DFT results

We ran WC on Cd3ZnSe4 [Pm] (at 8 GPa) and found that its theoretical E_gap is 0.8 eV.

We ran DFT-HSE06 on Ga4P2AsSb [Cm] and found that its theoretical E_gap is 1.1 eV.

We ran DFT-PBEsol on CdGeCO [R3m] (in the unit cell of SnGeCO) and found that its theoretical E_gap is 0.0 eV.

We ran DFT-HSE06 on CaBe3O4 [P-62c] and found that its theoretical E_gap is 5.4 eV.

When ordered Si0.5Ge2.5Sb4 [Pm] is calculated with DFT-HSE06, the theoretical E_gap is 0.0 eV.

When HfZnO3 [R32] (+1.5% [0001] uniaxial strain) is calculated with TPSS, the theoretical E_gap is 3.5 eV.

When SnSi2 [I-4m2] (in the unit cell of GeSi2) is calculated with DFT-PBEsol, the theoretical E_gap is 0.0 eV.

When YScAl2N4 [P2/m] (-1% biaxial strain in the (001) plane) is calculated with HSEsol (remark: doubtful: the k-points may have missed a band edge, or a crossing of bands), the theoretical E_gap is 1.6 eV.